DFT results

one hydrogen atom introduced into the amorphous Ru72B28 structure (in one cell, at the highest saddle of the easiest endless path, with nearby atoms Ru 1.71, Ru 1.74, Ru 1.76, B 1.93 Å away, without zero-point energy) was studied in RPBE on rescaled r²SCAN geometries (remark: the same calculation in r2SCAN missed its lab check on diffusion barriers; for H in metallic glasses such barriers are mostly above the measured ones; a learned potential made the glass), where its overall activation barrier per atom for permeation from H2 in the gas phase equals 0.75 eV and its activation energy of the diffusion coefficient equals 0.60 eV.

Within RPBE on rescaled r²SCAN geometries, an extra F atom in amorphous Ru37Ta37N26 (mean over cells, without zero-point energy) (remark: not checked against measurements; for H in metallic glasses such barriers are mostly above the measured ones; a learned potential made the glass) is found to have an overall activation barrier per atom for permeation from F2 in the gas phase of -0.02 eV.

Within PBEsol on rescaled r²SCAN geometries, one nitrogen atom introduced into the amorphous Ta50C25N25 structure (in one cell, at the highest saddle of the easiest endless path, with nearby atoms Ta 2.01, C 2.06, Ta 2.09, Ta 2.13 Å away, without zero-point energy) (remark: not checked against measurements; exchange with the host's own atoms wasn't searched, and may be easier; for H in metallic glasses such barriers are mostly above the measured ones; a learned potential made the glass) is found to have an overall activation barrier per atom for permeation from N2 in the gas phase of 1.16 eV.

Within PBEsol on rescaled r²SCAN geometries, one helium atom introduced into the amorphous Ti35Si22N43 structure (mean over cells, without zero-point energy) (remark: not checked against measurements; for H in metallic glasses such barriers are mostly above the measured ones; a learned potential made the glass) is found to have a permeation barrier per He atom with respect to He gas of 2.55 eV.

Within r2SCAN, an extra Cl atom in amorphous Ta50Si20N30 (in one cell, at the highest saddle of the easiest endless path, with nearby atoms Ta 2.24, Si 2.40, Ta 2.41, N 2.51, Ta 2.54 Å away, without zero-point energy) (remark: not checked against measurements; for H in metallic glasses such barriers are mostly above the measured ones; a learned potential made the glass) is found to have an overall activation barrier per atom for permeation from Cl2 in the gas phase of 4.28 eV.

Within PBEsol on rescaled r²SCAN geometries, an extra Br atom in amorphous Ru50Ta50 (mean over cells, without zero-point energy) (remark: not checked against measurements; the chain of hops may not join up in DFT; for H in metallic glasses such barriers are mostly above the measured ones; a learned potential made the glass) is found to have an overall activation barrier per atom for permeation from Br2 in the gas phase of 3.80 eV.

one hydrogen atom introduced into the amorphous W36Si14N50 structure (in one cell, at the highest saddle of the easiest endless path, with nearby atoms N 1.26, W 1.84, N 2.20 Å away, without zero-point energy) was studied in r2SCAN (remark: not checked against measurements; for H in metallic glasses such barriers are mostly above the measured ones; a learned potential made the glass), where its overall activation barrier per atom for permeation from H2 in the gas phase equals 1.20 eV and its activation energy of the diffusion coefficient equals 1.67 eV.

Within r2SCAN, one chlorine atom introduced into the amorphous Ta50C25N25 structure (in one cell, at the highest saddle of the easiest endless path, with nearby atoms Ta 2.34, Ta 2.35, Ta 2.35, N 2.57, Ta 2.57 Å away, without zero-point energy) (remark: not checked against measurements; for H in metallic glasses such barriers are mostly above the measured ones; a learned potential made the glass) is found to have an overall activation barrier per atom for permeation from Cl2 in the gas phase of 2.94 eV.